{"formula": "Mo3Si(110) slab with one As atom substituted at the Mo site 2.4 Å below its Si-terminated surface", "xc": "BEEF-vdW on rescaled rev-vdW-DF2 geometries", "remark": "the same calculation in rev-vdW-DF2 missed its lab check on pure metals", "substitution energy (As taken from gaseous AsH3 minus 3/2 H2, Mo returned to solid Mo) [eV]": 1.20, "segregation energy (from the like site 4.1 Å deep, negative if this site is favored) [eV]": 0.09}
{"formula": "Ti in place of one Al atom 1.1 Å below the Al-terminated Al3Ta(110) surface", "xc": "rev-vdW-DF2", "remark": "this method missed its lab check on pure metals", "substitution energy (Ti taken from solid Ti, Al returned to solid Al) [eV]": 0.32, "segregation energy (from the like site 4.0 Å deep, negative if this site is favored) [eV]": 0.06}
{"formula": "Ni substituting for one Si atom in the top layer of the Co/Si-terminated CoSi(100) surface", "xc": "BEEF-vdW on rescaled rev-vdW-DF2 geometries", "remark": "the same calculation in rev-vdW-DF2 missed its lab check on pure metals; the clean slab may be magnetic; magnetic, but relaxed without spin", "substitution energy (Ni taken from ferromagnetic solid Ni, Si returned to solid Si) [eV]": 1.62}
{"formula": "single Al dopant replacing a host atom 2.2 Å under the Ta(110) surface", "xc": "BEEF-vdW on rescaled rev-vdW-DF2 geometries", "remark": "the same calculation in rev-vdW-DF2 missed its lab check on pure metals", "substitution energy (Al taken from solid Al, Ta returned to solid Ta) [eV]": -0.06, "segregation energy (from the like site 4.6 Å deep, negative if this site is favored) [eV]": 0.26}
{"formula": "Li substituting for Ta in amorphous TaN", "case": "mean of the per-site values", "xc": "DFT (r2SCAN)", "remark": "not checked against measurements; a learned potential made the glass", "substitution energy (against bulk Li and bulk Ta) [eV]": 0.12}
{"formula": "stepped Ru(10-15) slab with one As-for-Ru substitution in its topmost atomic plane", "xc": "r²SCAN+rVV10 on rescaled rev-vdW-DF2 geometries", "remark": "the same calculation in rev-vdW-DF2 missed its lab check on pure metals", "substitution energy (As taken from gaseous AsH3 minus 3/2 H2, Ru returned to solid Ru) [eV]": -3.25, "segregation energy (from the like site 3.9 Å deep, negative if this site is favored) [eV]": -3.40}
{"formula": "Ag in place of one Cu atom in the top plane of the Cu(110) surface", "xc": "BEEF-vdW on rescaled rev-vdW-DF2 geometries", "remark": "the same calculation in rev-vdW-DF2 missed its lab check on pure metals", "substitution energy (Ag taken from solid Ag, Cu returned to solid Cu) [eV]": -0.16, "segregation energy (from the like site 3.7 Å deep, negative if this site is favored) [eV]": -0.61}
{"formula": "Ga_Mo defect 1.1 Å beneath the Si-terminated surface of tetragonal MoSi2(112)", "case": "gallium relaxes away from the ideal site", "xc": "RPBE on rescaled rev-vdW-DF2 geometries", "remark": "the same calculation in rev-vdW-DF2 missed its lab check on pure metals", "substitution energy (Ga taken from gaseous GaH3 minus 3/2 H2, Mo returned to solid Mo) [eV]": 1.48, "segregation energy (from the like site 5.0 Å deep, negative if this site is favored) [eV]": -1.01}
{"formula": "Li substituting for Ti in amorphous TiN", "case": "mean of the per-site values", "xc": "DFT (r2SCAN)", "remark": "not checked against measurements; a learned potential made the glass", "substitution energy (against bulk Li and bulk Ti) [eV]": 1.21}
{"formula": "one boron atom incorporated substitutionally on the titanium sublattice 1.0 Å beneath the C49-TiSi2(021) surface terminated by silicon", "case": "axes a < c < b, B relaxes off the site", "xc": "rev-vdW-DF2", "remark": "this method missed its lab check on pure metals; the real surface would probably be partly covered by its own adatoms; a host atom moved far off its site; metastable, as a structure with a displaced host atom lies lower", "substitution energy (B taken from gaseous BH3 minus 3/2 H2, Ti returned to solid Ti) [eV]": 2.10}
{"formula": "Mg in place of one Ni atom 4.2 Å below the Al/Ni-terminated NiAl(110) surface", "xc": "RPBE on rescaled rev-vdW-DF2 geometries", "remark": "the same calculation in rev-vdW-DF2 missed its lab check on pure metals", "substitution energy (Mg taken from solid Mg, Ni returned to ferromagnetic solid Ni) [eV]": 2.03}
{"formula": "one chlorine atom incorporated on the cobalt sublattice of CoSi2 at 3.8 Å below the Co/Si-terminated (110) face", "xc": "rev-vdW-DF2", "remark": "this method missed its lab check on pure metals", "substitution energy (Cl taken from gaseous HCl minus ½ H2, Co returned to ferromagnetic solid Co) [eV]": 3.70}